Computed values

formula; symmetry; system; functional; remark; result
MoSTe; R3m; uniaxial [1-100] strain of +1%; HSE06@PBE; -; calculated minimum direct band gap 1.827 eV
copper cadmium titanium telluride (Cu2CdTiTe4); I-42m; [110] axis strained by +1%, remaining dimensions unchanged; GGA-PBE; doubtful: the gap is so narrow that the bands may be inverted; harmonic mean of the directional hole effective masses 0.475 m0